{"formula": "amorphous multicomponent oxide with In, Ga and Zn cations in a mole ratio of 3:2:1", "case": "In atom (bonded to 5 O and 1 H; to 5 O without the defect; 2.00 Å from the defect) at interstitial H (charge -1; as H on metal; nearest metals In at 1.9 Å, In at 2.0 Å, Ga at 2.8 Å, Ga at 3.0 Å and In at 3.5 Å)", "xc": "HSE06 on r2SCAN geometries", "remark": "such values missed their lab check, which had only other elements; a learned potential made the glass; the structure isn't a minimum in HSE06; usually not the lowest form at this charge", "QCC C_Q for In-115 [MHz]": -159}
{"formula": "P42/nmc-phase Hf0.5Zr0.5O2 whose cation sites are 9.38% Ca and whose O sites are 4.69% vacant, the vacancies compensating the dopant", "case": "relaxed lattice parameters and positions (zero stress), one Zr15Hf14Ca3O61 SQS, no configurational averaging", "xc": "DFT (r2SCAN)", "remark": "not checked against measurements; the tetragonal cell is distorted, and is tetragonal only on average; nearer to cubic than to tetragonal", "mean electronic dielectric constant": 4.71}
{"formula": "gas-phase reaction Zr(OMe)4(NMe3) → Zr(OMe)4 + NMe3", "xc": "ωB97M(2)//PBE0-D3(BJ)", "remark": "not checked against measurements", "BDE_298 [kJ/mol]": 72.2}
{"formula": "Pca2_1 HfO2 (100) slab in vacuum (2 cation layers)", "case": "c-axis polarization, 2 H2O added to each side of the slab, in-plane cell area 25 Å²", "xc": "r2SCAN+rVV10", "remark": "not checked against measurements", "average bond length in cation layer 1 from the surface (averaged over both surfaces) [Å]": 2.125}
{"formula": "Si-N cleavage reaction in the SiN_x wet etch by aqueous HCl (model cluster Si(NH2)2F-NHSiH3)", "case": "3 additional explicit water molecules, 1 M preassociated etchant, associative pathway", "xc": "r2SCAN-D4/SMD//B3LYP-D4", "remark": "this method missed its lab check", "ΔG(separated reactants → adduct IM3) at 25 °C [kJ/mol]": -61.7, "free energy ΔG at 25 °C of transition state 4 (formation of the Si-Cl bond) relative to the free reactants [kJ/mol]": 12.3, "ΔG of adduct intermediate IM4 with respect to the separate reactants at 25 °C [kJ/mol]": -7.4, "Gibbs free energy at 25 °C of the fifth transition structure (breaking Si–N bond) referenced to the infinitely separated reactants [kJ/mol]": 13.3, "ΔG_PC relative to isolated reactants (T = 25 °C) [kJ/mol]": -35.0}
{"formula": "the aqueous cleavage of the Si-N bond of SiF-NH at a corner of the cage Si4(NH)6, whose other corners bear H (a cluster model of silicon nitride) by HF with H3O⁺", "case": "3 further explicit waters, etchant at 1 mol/L, its parts already together, associative path", "xc": "ωB97M-V/C-PCM//B3LYP-D4", "remark": "this method missed its lab check", "Gibbs energy change ΔG for forming the prereaction complex from the separated reactants at 25 °C [kJ/mol]": -26.6, "G(TS1) − ΣG(isolated reactants) at 25 °C (Si–F bond formation and 2 H transfers) [kJ/mol]": -11.7, "ΔG of the adduct intermediate with respect to the separate reactants at 25 °C [kJ/mol]": -95.7, "ΔG_PC relative to isolated reactants (T = 25 °C) [kJ/mol]": -169.0}
{"formula": "S-doped InP (F-43m, 3.1×10²⁰ cm⁻³, 1.56% of P sites substituted)", "case": "periodic dopant array, charge state q = 0, cell fixed to the undoped r2SCAN+rVV10 lattice, no SOC", "xc": "DFT (r2SCAN)", "remark": "not checked against measurements; the sampled k-points may miss some valleys", "E_F − E_C (undoped host with the same number of electrons in jellium) [eV]": 0.819}
{"formula": "germanium", "case": "P substitutional complexed with a Si substitutional, experimental lattice constants, q = +1", "xc": "DFT (r2SCAN)", "mean net Bader charge of 3 germanium atoms located 3.0 Å from the center of the defect (algebraically lower of 2 site types there) [e]": -0.07, "average Bader charge of 3 Ge atoms 3.0 Å from the defect center (higher-valued of 2 types at that distance) [e]": 0.15, "mean Bader charge on 8 Ge atoms at 4.2 Å from the defect centre [e]": 0.00, "mean Bader charge on 3 Ge atoms at 5.0 Å from the defect centre [e]": 0.00}
{"formula": "gas-phase reaction SiMe3F → SiMe2F + Me", "xc": "ωB97M-V//PBE0-D3(BJ)", "BDE_298 [kJ/mol]": 406.4, "ΔG (298 K, 1 bar) [kJ/mol]": 355, "ΔG (500 K, 1 bar) [kJ/mol]": 320, "ΔG (700 K, 1 bar) [kJ/mol]": 285}
{"formula": "gas-to-solid reaction forming one TiSi2(s) from Ti(C6H6)2(g) and 2 SiH3N(CH3)2(g), with 2 C6H6(g), 2 CH3NCH2(g) and 4 H2(g) as by-products", "xc": "CCSD(T) with measured sublimation enthalpies and rev-vdW-DF2's formation energy of the solid", "ΔH_rxn(298 K) [eV]": 0.68}
{"formula": "reaction MoHCp2* → MoH(Cp)* + (Cp)* on Si-terminated tetragonal MoSi2(112)", "xc": "harmonic transition-state theory on rev-vdW-DF2", "remark": "this method missed its lab check on barriers; the surface itself rearranges", "log10(k_rev/s⁻¹) at 300 °C, per site at unit coverages": -6.7}
{"formula": "gaseous IrF3(NH2)", "case": "name: amidotrifluoroiridium", "xc": "ωB97M-V//ωB97X-D3(BJ)", "remark": "not checked against measurements; spin-contaminated", "vertical IP [eV]": 10.48}
{"formula": "gaseous Ti(C8H11)2Cl2 (C8H11 has SMILES Cc1c[c-](C)cc1C)", "case": "from the crystal with space group C2/c, 2 formula units per primitive cell", "xc": "r2SCAN on an unrelaxed geometry taken from a crystal", "energy of the S = 1 state relative to the S = 0 state [kJ/mol]": 210}
{"formula": "gaseous GeH(NH2)⁺", "case": "doublet, cation of: amidohydridogermanium", "xc": "ωB97X-D3(BJ)", "Ge Hirshfeld charge [e]": 0.78, "Hirshfeld partial charge on the terminal hydrogen bound to the central germanium [e]": 0.07, "q_Hirshfeld(NH2 ligand) [e]": 0.15, "Hirshfeld atomic spin population of germanium": 0.76, "Hirshfeld spin on the terminal H bound directly to the central Ge": 0.17, "Hirshfeld-integrated spin density on the amide (NH2) ligand": 0.07}
{"formula": "Ag in place of one Nb atom 2.2 Å below the Nb(110) surface", "xc": "BEEF-vdW on rescaled rev-vdW-DF2 geometries", "remark": "the same calculation in rev-vdW-DF2 missed its lab check on pure metals", "reaction energy ΔE for host + Ag(s) → Ag-substituted host + Nb(s) [eV]": 1.21, "segregation energy ΔE_seg referenced to a like site 4.6 Å beneath the surface (negative values favour this site) [eV]": 0.53}
{"formula": "interstitial C solute atom at the Σ27 asymmetric grain boundary of bcc W, (1 -4 1)/(-11 -4 5), 35.4°", "case": "site 41 of 77, sorted from most to least stable with an ML potential, 0.78 solute atoms nm⁻²", "xc": "PBEsol + Landauer transport", "remark": "the same calculation in r2SCAN missed its lab check on pure metals' clean boundaries", "added area-specific resistance vs. the undoped boundary [fΩ m²]": 0.087, "specific resistance [fΩ m²]": 1.45, "⟨R⟩ for electrons impinging from the (1 -4 1) grain [%]": 58.1, "⟨R⟩ for electrons impinging from the (-11 -4 5) grain [%]": 57.3, "Landauer conductance divided by cross-sectional area [×10¹⁵ S/m²]": 0.3972}
{"formula": "crystalline InGaZnO4 (R3m) at a substitutional Sb doping level of 3.1×10²¹/cm³ (In-site fraction 25%)", "case": "layered Ga/Zn ordering, periodically repeated neutral impurities, r2SCAN lattice of the pure host crystal, spin-orbit coupling not included", "xc": "TASK on r2SCAN geometries", "remark": "not checked against measurements", "valence-band shift ΔE_v relative to the undoped crystal, aligned at the host cores [eV]": -0.009, "unfolded spectral weight of the valence band maximum [%]": 99, "VBM weight on Sb [%]": 0.1}
{"formula": "first intermediate in silicon nitride etching by aqueous H3PO4, modeled as Si-N cleavage in the Si(NH2)2F-N(SiH3)2 cluster", "case": "3 further explicit waters, etchant at 1 mol/L, associative path; at this point: adduct", "xc": "B3LYP-D4/C-PCM", "interatomic distance r(Si-N) for the bond to the departing group [Å]": 1.740, "silicon–oxygen distance in the new bond [Å]": 1.791, "angle between the newly bound group and the leaving group at the reaction center [°]": 92}
{"formula": "gas-phase ion-pair formation e⁻ + BCpCl2 → BCpCl⁺ + Cl⁻ + e⁻", "xc": "CCSD(T)//ωB97X-D3(BJ)", "remark": "not checked against measurements", "0 K thermochemical threshold energy [eV]": 6.56}
{"formula": "free-standing ZrO2 slab (parent phase: monoclinic P21/c, orientation: (100), cation layers: 7)", "case": "adsorbate-free", "xc": "HSE06 on r2SCAN+rVV10 geometries", "remark": "not checked against measurements", "γ_surf (mean of both faces) [J m⁻²]": 1.9, "excess energy over the monoclinic bulk crystal (space group P21/c) [meV per cation]": 456.8, "magnitude of the vacuum potential step across the slab [eV]": 0.31}
{"formula": "silicon", "case": "Al substitutional complexed with a Zn substitutional, charge -1, atom: Zn with 3 Si at 2.32 to 2.33 Å and 1 Al at 2.75 Å, part of the defect", "xc": "PBEsol ΔSCF on r2SCAN geometries", "remark": "such values missed their lab check, which had only other elements; one k-point can split like atoms by about 0.3 eV; less sure, as charge may have moved towards the hole", "Zn 2p binding energy minus that of zinc substituting for silicon in charge state -2 [eV]": 0.86}
{"formula": "perovskite SrTiO3 supercell of 8 formula units with 1 Ti replaced by Sc and 1 H added interstitially", "case": "lowest-energy configuration found, zero stress, space group P1, pseudocubic axes a ≤ b ≤ c, single-domain response at 0 K and constant strain", "xc": "DFT (LDA)", "remark": "the same calculation in r2SCAN+rVV10 missed its lab check; the cell is polar, so this may be a frozen ferroelectric's response; omits the quantum motion that keeps real SrTiO3 non-polar", "smallest principal static dielectric constant ε_s,min": 103, "median eigenvalue of the static permittivity tensor ε_s": 112, "largest eigenvalue of the static dielectric tensor": 228}
{"formula": "N2 substituting for Se in freestanding monolayer 2H-MoSe2", "xc": "rev-vdW-DF2", "remark": "the same atoms are lower as another defect; such values missed their lab check", "(+/0) defect level above the top of the valence band [eV]": 0.22, "(+/0) defect level below the bottom of the conduction band [eV]": 1.27, "vacuum-aligned ε(+1/0) [eV]": -5.31, "(0/−) defect level above the top of the valence band [eV]": 1.42, "(0/−) defect level below the bottom of the conduction band [eV]": 0.07, "vacuum-aligned ε(0/-1) [eV]": -4.11}
{"formula": "SF4 adsorbed on TiN(111), with a full layer of NH in the places of the next N", "case": "coverage 1.08 per nm², intact", "xc": "rev-vdW-DF2", "remark": "not checked against measurements; an idealized termination", "ΔE_ads (negative means binding) [eV]": -0.38}